compound, system, functional, remark, result
"Zr-substituted InGaZnO₄ (R3m, 25% of the Ga sublattice, 3.1×10²¹ cm⁻³)", "crystal with separate Ga and Zn layers, neutral dopants in a periodic supercell, undoped r2SCAN lattice parameters, without SOC", HSE06 on r²SCAN geometries, this method missed its lab check, "Moss–Burstein shift from rigid-band filling of the pure host to the same electron concentration 2.012 eV; optical effective mass for the same electron doping modeled by a rigid Fermi-level shift in the undoped host 0.637 m₀; ħω_p (unscreened, undoped host in the RBA, equal electron density) 2.58 eV"
Ge (Fd-3m) with Sb on 1.56% of the Ge sites (6.8×10²⁰ cm⁻³), "periodic array of neutral dopants, at the undoped r2SCAN lattice, no spin-orbit coupling, conduction band edge taken at L", TASK on r²SCAN geometries, the same calculation in HSE06 missed its lab check, "Moss–Burstein shift from rigid-band filling of the pure host to the same electron concentration 0.540 eV; optical effective mass for the same electron doping modeled by a rigid Fermi-level shift in the undoped host 0.166 m₀; ħω_p (unscreened, undoped host in the RBA, equal electron density) 2.38 eV"
As-site-doped InAs (F-43m) with 6.6×10²⁰ Ge atoms per cm³ (3.7% of that sublattice), "ordered neutral dopants, r2SCAN+rVV10 lattice parameters of the pristine host, spin-orbit coupling neglected", TASK on r²SCAN geometries, the same calculation in HSE06 missed its lab check, blue shift of the absorption edge 0.324 eV; optical effective mass of holes m*_opt 0.466 m₀; bare free-carrier plasmon energy 1.40 eV
"Nb-substituted InGaZnO₄ (R3m, 11.1% of the In sublattice, 1.4×10²¹ cm⁻³)", "crystal with separate Ga and Zn layers, neutral dopants in a periodic supercell, undoped r2SCAN lattice parameters, Cs site symmetry, without SOC", LAK on r²SCAN geometries, "the same calculation in HSE06 missed its lab check; another form is close in energy, and other methods may prefer it", "Moss–Burstein shift from rigid-band filling of the pure host to the same electron concentration 1.323 eV; optical effective mass for the same electron doping modeled by a rigid Fermi-level shift in the undoped host 0.466 m₀; ħω_p (unscreened, undoped host in the RBA, equal electron density) 2.01 eV"
crystalline InGaZnO₄ (R3m) containing 7.7×10²⁰ cm⁻³ of substitutional F on 1.56% of the O positions, "crystal with Ga and Zn in separate layers, periodic array of neutral dopants, site beside 1 Ga and 3 Zn, at the undoped r2SCAN lattice, site symmetry 3m, no spin-orbit coupling", TASK on r²SCAN geometries, "the same calculation in HSE06 missed its lab check; another form is close in energy, and other methods may prefer it", "Moss–Burstein shift from rigid-band filling of the pure host to the same electron concentration 0.922 eV; optical effective mass for the same electron doping modeled by a rigid Fermi-level shift in the undoped host 0.402 m₀; ħω_p (unscreened, undoped host in the RBA, equal electron density) 1.62 eV"
β-Ga₂O₃ (C2/m) containing Si_Ga defects at 6.3×10²⁰ cm⁻³ (1.67% of all Ga sites), "periodic neutral impurity centers, 4 O in the first coordination shell, pristine r2SCAN lattice vectors, non-SOC calculation", TASK on r²SCAN geometries, the same calculation in HSE06 missed its lab check, "Moss–Burstein shift from rigid-band filling of the pure host to the same electron concentration 0.781 eV; optical effective mass for the same electron doping modeled by a rigid Fermi-level shift in the undoped host 0.406 m₀; ħω_p (unscreened, undoped host in the RBA, equal electron density) 1.47 eV"
crystalline GaAs (F-43m) containing 6.25 Ge_As impurities per hundred As sites (1.4×10²¹ cm⁻³), "without spin-orbit coupling, periodic arrangement of neutral dopant atoms, undoped bulk r2SCAN cell dimensions", TASK on r²SCAN geometries, the same calculation in HSE06 missed its lab check, blue shift of the absorption edge 0.536 eV; optical effective mass of holes m*_opt 0.412 m₀; bare free-carrier plasmon energy 2.14 eV
InGaZnO4 (R3m) with Lu on 6.25% of the Zn sites (7.7×10²⁰ cm⁻³), "crystal with Ga and Zn in separate layers, periodic array of neutral dopants, at the undoped r2SCAN lattice, no spin-orbit coupling", LAK on r²SCAN geometries, the same calculation in HSE06 missed its lab check, "Moss–Burstein shift from rigid-band filling of the pure host to the same electron concentration 0.979 eV; optical effective mass for the same electron doping modeled by a rigid Fermi-level shift in the undoped host 0.394 m₀; ħω_p (unscreened, undoped host in the RBA, equal electron density) 1.64 eV"
c-Ge (Fd-3m) at a substitutional B doping level of 8.1×10²⁰ cm⁻³ (atomic fraction 1.85%), "periodically repeated neutral dopants, lattice constants fixed at the undoped r2SCAN values, no SOC, L-point conduction band edge", TASK on r²SCAN geometries, the same calculation in HSE06 missed its lab check, Burstein–Moss shift of the undoped host at the same hole concentration in the rigid-band approximation 0.735 eV; Drude effective mass for an equal density of holes in the rigid bands of the undoped host 0.274 m₀; unscreened plasma energy Ep for an equal density of holes in the frozen band structure of the undoped crystal 2.02 eV
"substitutional Ge_(1−x)Bi_x (Fd-3m, x = 3.12%, [Bi] = 1.4×10²¹ cm⁻³)", "periodically repeated neutral dopants, lattice constants fixed at the undoped r2SCAN values, no SOC, L-point conduction band edge", r2SCAN, the same calculation in HSE06 missed its lab check; the sampled k-points may miss some valleys, blue shift of the absorption edge of the undoped host at the same electron concentration in jellium 0.621 eV; optical effective mass for the same electron doping modelled by a uniform neutralising background instead of dopants 0.201 m₀; unscreened plasma frequency of the undoped host with the same number of electrons in a jellium background 3.06 eV
crystalline InP (F-43m) containing 6.25 Cd_In impurities per hundred In sites (1.2×10²¹ cm⁻³), "ordered neutral dopants, r2SCAN+rVV10 lattice parameters of the pristine host, spin-orbit coupling neglected", r2SCAN, the same calculation in HSE06 missed its lab check, Burstein–Moss shift of the undoped host at the same hole concentration in the rigid-band approximation 0.519 eV; Drude effective mass for an equal density of holes in the rigid bands of the undoped host 0.540 m₀; unscreened plasma energy Ep for an equal density of holes in the frozen band structure of the undoped crystal 1.77 eV
Ga-site-doped GaAs (F-43m) with 8.1×10²⁰ Zn atoms per cm³ (3.7% of that sublattice), "without spin-orbit coupling, periodic arrangement of neutral dopant atoms, undoped bulk r2SCAN cell dimensions", HSE06 on r²SCAN geometries, this method missed its lab check, Burstein–Moss shift of the undoped host at the same hole concentration in the rigid-band approximation 0.480 eV; Drude effective mass for an equal density of holes in the rigid bands of the undoped host 0.408 m₀; unscreened plasma energy Ep for an equal density of holes in the frozen band structure of the undoped crystal 1.66 eV
c-Ge (Fd-3m) at a substitutional Al doping level of 3.4×10²⁰ cm⁻³ (atomic fraction 0.781%), "periodically repeated neutral dopants, lattice constants fixed at the undoped r2SCAN values, no SOC, L-point conduction band edge", r2SCAN, the same calculation in HSE06 missed its lab check, "shift of the absorption edge to higher energy in the dopant-free host with the same number of holes in jellium 0.425 eV; hole optical effective mass (undoped host, same hole concentration, jellium background) 0.267 m₀; unscreened plasma energy of the pristine host with as many holes and a uniform compensating background charge 1.33 eV"
GaAs (F-43m) with C on 1.56% of the As sites (3.4×10²⁰ cm⁻³), "periodic array of neutral dopants, at the undoped r2SCAN lattice, no spin-orbit coupling", r2SCAN, the same calculation in HSE06 missed its lab check, blue shift of the absorption edge 0.198 eV; optical effective mass of holes m*_opt 0.403 m₀; bare free-carrier plasmon energy 1.08 eV
c-Ge (Fd-3m) at a substitutional Te doping level of 8.1×10²⁰ cm⁻³ (atomic fraction 1.85%), "periodically repeated neutral dopants, lattice constants fixed at the undoped r2SCAN values, no SOC, L-point conduction band edge", r2SCAN, the same calculation in HSE06 missed its lab check, "Moss–Burstein shift from rigid-band filling of the pure host to the same electron concentration 0.656 eV; optical effective mass for the same electron doping modeled by a rigid Fermi-level shift in the undoped host 0.214 m₀; ħω_p (unscreened, undoped host in the RBA, equal electron density) 3.23 eV"
ZnO (P63mc) with F on 1.39% of the O sites (5.9×10²⁰ cm⁻³), "periodic array of neutral dopants, at the undoped r2SCAN lattice, no spin-orbit coupling", r2SCAN, the same calculation in HSE06 missed its lab check, "Moss–Burstein shift from rigid-band filling of the pure host to the same electron concentration 0.956 eV; optical effective mass for the same electron doping modeled by a rigid Fermi-level shift in the undoped host 0.395 m₀; ħω_p (unscreened, undoped host in the RBA, equal electron density) 1.43 eV"
GaAs (F-43m) with Si on 3.7% of the As sites (8.1×10²⁰ cm⁻³), "periodic array of neutral dopants, at the undoped r2SCAN lattice, no spin-orbit coupling", r2SCAN, the same calculation in HSE06 missed its lab check, Burstein–Moss shift of the undoped host at the same hole concentration in the rigid-band approximation 0.471 eV; Drude effective mass for an equal density of holes in the rigid bands of the undoped host 0.413 m₀; unscreened plasma energy Ep for an equal density of holes in the frozen band structure of the undoped crystal 1.65 eV
crystalline InGaZnO₄ (R3m) containing 7.7×10²⁰ cm⁻³ of substitutional Zr on 6.25% of the In positions, "crystal with separate Ga and Zn layers, neutral dopants in a periodic supercell, undoped r2SCAN lattice parameters, without SOC", LAK on r²SCAN geometries, the same calculation in HSE06 missed its lab check, "Moss–Burstein shift from rigid-band filling of the pure host to the same electron concentration 0.979 eV; optical effective mass for the same electron doping modeled by a rigid Fermi-level shift in the undoped host 0.394 m₀; ħω_p (unscreened, undoped host in the RBA, equal electron density) 1.64 eV"
P-site-doped InP (F-43m) with 3.1×10²⁰ Se atoms per cm³ (1.56% of that sublattice), "ordered neutral dopants, r2SCAN+rVV10 lattice parameters of the pristine host, spin-orbit coupling neglected", r2SCAN, the same calculation in HSE06 missed its lab check; the sampled k-points may miss some valleys, blue shift of the absorption edge of the undoped host at the same electron concentration in jellium 0.887 eV; optical effective mass for the same electron doping modelled by a uniform neutralising background instead of dopants 0.258 m₀; unscreened plasma frequency of the undoped host with the same number of electrons in a jellium background 1.28 eV
Ge (Fd-3m) with Tl on 3.12% of the Ge sites (1.4×10²¹ cm⁻³), "periodic array of neutral dopants, at the undoped r2SCAN lattice, no spin-orbit coupling, conduction band edge taken at L", TASK on r²SCAN geometries, the same calculation in HSE06 missed its lab check, blue shift of the absorption edge 0.742 eV; optical effective mass of holes m*_opt 0.297 m₀; bare free-carrier plasmon energy 2.52 eV
crystalline InP (F-43m) containing 6.25 Be_In impurities per hundred In sites (1.2×10²¹ cm⁻³), "ordered neutral dopants, r2SCAN+rVV10 lattice parameters of the pristine host, spin-orbit coupling neglected", r2SCAN, the same calculation in HSE06 missed its lab check, blue shift of the absorption edge 0.533 eV; optical effective mass of holes m*_opt 0.562 m₀; bare free-carrier plasmon energy 1.74 eV
"heavily germanium-doped GaN (P63mc, 2.78% of the gallium replaced, 1.2×10²¹ dopant atoms/cm³)", "without spin-orbit coupling, periodic arrangement of neutral dopant atoms, undoped bulk r2SCAN cell dimensions", HSE06 on r²SCAN geometries, this method missed its lab check, "Moss–Burstein shift from rigid-band filling of the pure host to the same electron concentration 1.528 eV; optical effective mass for the same electron doping modeled by a rigid Fermi-level shift in the undoped host 0.446 m₀; ħω_p (unscreened, undoped host in the RBA, equal electron density) 1.94 eV"
crystalline InGaZnO₄ (R3m) containing 7.7×10²⁰ cm⁻³ of substitutional W on 6.25% of the In positions, "crystal with Ga and Zn in separate layers, periodic array of neutral dopants, at the undoped r2SCAN lattice, site symmetry 3m, no spin-orbit coupling", TASK on r²SCAN geometries, "the same calculation in HSE06 missed its lab check; dopant states pin the Fermi level, so the carrier count is an estimate", "Moss–Burstein shift from rigid-band filling of the pure host to the same electron concentration 0.416 eV; optical effective mass for the same electron doping modeled by a rigid Fermi-level shift in the undoped host 0.326 m₀; ħω_p (unscreened, undoped host in the RBA, equal electron density) 0.901 eV"
β-Ga2O3 (C2/m) with Ge on 4.17% of the Ga sites (1.6×10²¹ cm⁻³), "periodic array of neutral dopants, site beside 4 O, at the undoped r2SCAN lattice, site symmetry m, no spin-orbit coupling", r2SCAN, "the same calculation in HSE06 missed its lab check; another form is close in energy, and other methods may prefer it", "Moss–Burstein shift from rigid-band filling of the pure host to the same electron concentration 1.370 eV; optical effective mass for the same electron doping modeled by a rigid Fermi-level shift in the undoped host 0.485 m₀; ħω_p (unscreened, undoped host in the RBA, equal electron density) 2.12 eV"